{"formula": "clean CoSi₂(111) with the surface stacking sequence Si/Co/Si", "case": "C atom (in CH3; bonded to 3 H, and to Si of the surface; one of 2 alike) of reacted AlMe3 (split into CH3Al (on Co and Si) and 2 × CH3 (on Si)), at a coverage of 0.91/nm²", "xc": "PBEsol ΔSCF on r²SCAN+rVV10 geometries", "remark": "its lab check passed, but had no case like this; other products may be lower", "C 1s core-level binding energy relative to EF (calibrated against one experimental peak) [eV]": 283.45}
{"formula": "a free-standing (-101) film of 8 cation layers cut from monoclinic (P21/c) HfO2", "case": "with 1 HF taken up on each face per 35 Å² cell", "xc": "one-shot HSE06 on r²SCAN+rVV10 orbitals and geometries", "remark": "not checked against measurements; sensitive to the arrangement of H; the k-mesh can miss a band edge", "Eea relative to the bulk conduction-band edge (mean of both sides) [eV]": 2.66}
{"formula": "Sr-Mo co-doped m-ZrO₂ (P21/c), 6.25 cat% Sr and 6.25 cat% Mo", "case": "stress-free, Zr₂₈Sr₂Mo₂O₆₄ SQS supercell, one configuration", "xc": "DFT-LDA", "εr^S (static, mean)": 21.7, "smallest principal value of εr^S (static)": 17.5, "intermediate principal component of the static permittivity tensor (clamped)": 23.0, "largest eigenvalue of the static dielectric tensor at fixed strain": 24.5}
{"formula": "Cu", "sg": "Fm3̄m", "case": "freestanding 0.72 nm (100) film, slab of 4 atomic layers, ordered F adlayer (7.8 atoms/nm²) on the top surface", "xc": "RPBE on rescaled r²SCAN geometries", "DOS at EF per conductor atom [states/(eV atom)]": 0.279}
{"formula": "decomposition of adsorbed MoO(OH)Br₂ to adsorbed MoOBr₂ and OH over the Mo/N-terminated (001) surface of β-Mo₂N", "xc": "rev-vdW-DF2", "remark": "this method puts whole depositions too far uphill", "reaction energy with each species adsorbed separately [eV]": 0.87}
{"formula": "RuCp2 adsorbed on Ru/Si-terminated CsCl-type RuSi(110)", "xc": "rev-vdW-DF2", "remark": "this method missed its lab check", "adsorbate binding energy (negative = attractive) [eV]": -0.60, "formation energy, ΔE_form, using solid Ru, CH₄ gas and H₂ gas as references [eV]": 11.37}
{"formula": "thermal ALD of Ru on Ru(0001) from Ru(EtCp)2, then N2O", "case": "doses: 10 Pa for 2 s then 100 Pa for 10 s, with 5 s purges", "xc": "a mean-field microkinetic model on RPBE//rev-vdW-DF2 (worse than guessing on published processes)", "remark": "this model missed its lab check; the model has no sink for the precursor's carbon, so any that stays limits growth; no growth of Ru; that may be false, as this functional puts deposition too far uphill", "net Ru gain per ALD cycle at a substrate temperature of 100 °C [atoms/nm²]": 0.00, "net Ru gain per ALD cycle at a substrate temperature of 200 °C [atoms/nm²]": 0.00, "net Ru gain per ALD cycle at a substrate temperature of 300 °C [atoms/nm²]": 0.00, "net Ru gain per ALD cycle at a substrate temperature of 400 °C [atoms/nm²]": -0.013}
{"formula": "the transition state of the gas-phase addition MoO2Br2 + HI → MoO(OH)Br2I", "case": "singlet path", "xc": "ωB97X-D3(BJ)", "imaginary frequency magnitude [1/cm]": 1095, "overall charge on the first reactant's atoms by Hirshfeld (stockholder) partitioning [e]": 0.16}
{"formula": "InGaZnO₄", "sg": "P2/m", "case": "point defect Nᵢ, ordered cations, spin moment of 2 μB in the +1 charge state and 1 μB in the 0 charge state, with the +1 state in a metastable geometry", "xc": "HISS", "remark": "one charge is never the lowest (negative U); such values missed their lab check", "emission bandwidth at 0 K for hole capture by a center of charge 0 [eV]": 0.52}
{"formula": "gaseous Ge(nacnac)2", "case": "nacnac: N,N'-dimethyl-2,4-pentanediiminato", "xc": "ωB97M-V//PBE0-D3(BJ)", "remark": "spin-contaminated; a ground state's spin is unsure", "ET − ES [kJ mol⁻¹]": 1.7}
{"formula": "α-cristobalite SiO2(101) with 4.9 single silanols per nm²", "case": "etch step (*O)GeF3 + H2O(g) → *OH + GeF3(OH)(g) (H2O breaking the last Ge-O back bond; once the site has reacted with 2 HF; Ge in place of the reacting Si atom; the site also has a dative bond to *OH), 1.63 nm² cell", "xc": "transition-state theory on HSE06-D3(BJ)//r²SCAN+rVV10 with a CCSD(T) cluster correction", "remark": "r2SCAN+rVV10 missed its lab check on barriers; the products lie above the transition state", "log10(r/s⁻¹) for barrier crossing per vacant site from the gas at 1 Torr and 25 °C": -6.1, "log10(r/s⁻¹) for barrier crossing per vacant site from the gas at 1 Torr and 250 °C": -3.0, "log10(r/s⁻¹) for barrier crossing per vacant site from the gas at 1 Torr and 600 °C": -1.2, "decadic logarithm of the barrier-crossing rate constant in s⁻¹ from the adsorbed state at 25 °C": -5.3, "decadic logarithm of the barrier-crossing rate constant in s⁻¹ from the adsorbed state at 250 °C": 2.6, "decadic logarithm of the barrier-crossing rate constant in s⁻¹ from the adsorbed state at 600 °C": 6.8}
{"formula": "β-Si₃N₄(0001) terminated with 6.0 NH₂ and 6.0 NH groups per nm²", "case": "reaction N-H* + SiH3(NiPr2) → N-SiH2(NiPr2)* + H2 (first ligand exchange), 1.50 nm² supercell", "xc": "HSE06-D3(BJ)//r²SCAN+rVV10", "calculated electronic gap of the thin slab model with its surface states prior to the reaction step [eV]": 4.14, "highest occupied level of the slab relative to the vacuum level before the reaction [eV]": -4.87, "E_LUMO of the slab vs. vacuum (before the step) [eV]": -0.73, "calculated thin-slab Eg at the TS including surface states [eV]": 4.50, "calculated band gap of the thin slab after the reaction step (surface states included, any gas-phase product removed) [eV]": 4.20, "energy of the slab's highest occupied state with respect to vacuum after reaction and desorption of any gaseous byproduct [eV]": -4.97}
{"formula": "YF₃ (010) surface", "case": "ligand transfer F* + AlCl(CH3)2 → CH3* + AlFCl(CH3), which hands CH3 to a top Y atom (originally bonded to 8 F), 1.66 nm² surface cell", "xc": "r²SCAN+rVV10", "ZPE correction to the activation energy from the adsorbed state [eV]": -0.03, "ZPE correction to ETS (referenced to separated reactants) [eV]": 0.01, "change in zero-point energy on adsorption, before reaction [eV]": 0.05, "zero-point vibrational energy correction to the overall reaction energy, separated reactants to separated products [eV]": -0.01}
{"formula": "gaseous HfCp2(OH)2⁺", "case": "doublet, cation of: bis(cyclopentadienyl)dihydroxohafnium", "xc": "ωB97X-D3(BJ)", "θ(O–Hf–O) [degrees]": 102}
{"formula": "gas-phase ion-pair formation e⁻ + SiBr(NMe2)2 → SiBr(NMe2)⁺ + NMe2⁻ + e⁻", "xc": "PBE0-D3(BJ)//ωB97X-D3(BJ)", "remark": "not checked against measurements", "reaction threshold energy from thermochemistry at 0 K [eV]": 9.92}
{"formula": "CH3CCH adsorbed on Al-terminated θ-CuAl2(001)", "xc": "rev-vdW-DF2", "d_min(C–Al), adsorbate C to surface Al [Å]": 2.03, "d_max(C-H) within the adsorbate [Å]": 1.11, "maximum C–C bond distance in the adsorbate [Å]": 1.50}
{"formula": "silicon (space group Fd-3m) substitutionally doped with arsenic to 3.9×10²⁰ atoms/cm³ (0.781 atomic percent)", "case": "periodically repeated neutral dopants, lattice constants fixed at the undoped r2SCAN values, no SOC", "xc": "HSE06 on r²SCAN geometries", "remark": "not checked against measurements", "n/ND": 1, "calculated energy gap of the pure host crystal [eV]": 1.143}
{"formula": "the reaction CHC* → C2* + H* on Ni/Si-terminated NiSi(111)", "xc": "rev-vdW-DF2", "remark": "not checked against measurements", "reaction energy with each species adsorbed separately [eV]": -0.03}
{"formula": "CHCHCCH(a) → CHCHC(a) + CH(a) on the rhodium (211) surface", "xc": "rev-vdW-DF2", "remark": "this method missed its lab check", "Ea from the adsorbed reactant [eV]": 0.63}
{"formula": "hydroxylated monoclinic ZrO2(-111), with 4.5 bridging OH per nm²", "case": "reaction O-H* + Ru(tmm)(CO)3 → O-Ru(CO)3(tmm·H)* (Ru(tmm)(CO)3 = tricarbonyl(trimethylenemethane)ruthenium) at a full inhibitor layer of 3-hexyne (bound by hexyne + H* → C6H11*; 3.0 per nm²), 1.33 nm² cell, gas at 10 Pa", "xc": "transition-state theory on optB88-vdW//r²SCAN+rVV10", "remark": "not checked against measurements; a higher saddle may lie on the way; the product can fall back, so it assumes a further step that takes 1 s; with estimated vibrations", "log10 of the net rate per site in s⁻¹ at 150 °C, ignoring competing reactions": -39.8, "log10 of the net rate per site in s⁻¹ at 250 °C, ignoring competing reactions": -34.8, "log10 of the net rate per site in s⁻¹ at 350 °C, ignoring competing reactions": -31.3}
{"formula": "single O₂ molecule in an interstitial position in amorphous 1:2 In-Ga oxide", "case": "site bordering a void, molecular O₂ with S = 1 for q = 0, O–In bond length 2.61 Å, other O without metal bonds", "xc": "HSE06 hybrid DFT", "remark": "a learned potential made the glass; not checked against measurements, and a related check on crystals missed; one site in one model", "effective correlation energy U [eV]": 0.19}
{"formula": "rutile GeO2", "sg": "P42/mnm", "case": "Y on Ge's site, charge -1, no free-carrier scattering, averaged over directions", "xc": "HSE06 (partly with r²SCAN force constants) + T-matrix and Boltzmann transport", "remark": "the same calculation in r2SCAN missed its lab check on dopants that give free carriers; the defect's scattering is probably a little low", "lattice heat conductivity for 1 × 10¹⁷ defects per cubic centimetre at 300 K [W m-1 K-1]": 52.4, "lattice thermal conductivity κL (300 K, 1e18 defects/cm³) [W m-1 K-1]": 52.1, "κph (T = 300 K, n_def = 1 × 10¹⁹ cm⁻³) [W m-1 K-1]": 49.9, "lattice heat conductivity for 1 × 10²⁰ defects per cubic centimetre at 300 K [W m-1 K-1]": 39.2, "lattice thermal conductivity (LTC) with 1 × 10^21 defects/cm^3 at T = 300 K [W m-1 K-1]": 18.9}
{"formula": "amorphous In-Ga oxide (In:Ga = 3:1)", "case": "O atom (neighbours Ga at 1.86 Å (which has 3 O), In at 2.09 Å (5 O), In at 2.43 Å (6 O); 2.89 Å from the defect) at interstitial H (charge -1; as H on metal; nearest metals Ga at 1.5 Å, Ga at 3.0 Å, In at 3.0 Å, Ga at 3.1 Å and Ga at 3.2 Å)", "xc": "HSE06 on r²SCAN geometries", "remark": "such values missed their lab check; a learned potential made the glass; usually not the lowest form at this charge", "C_Q(¹⁷O) [MHz]": 6.09, "EFG asymmetry parameter η": 0.70}
{"formula": "gas-phase reaction GeH3(SH) → GeH2 + H2S", "xc": "ωB97M(2)//PBE0-D3(BJ)", "remark": "not checked against measurements", "enthalpy of activation, ΔH‡, at T = 298 K for one step [kJ mol⁻¹]": 214.9}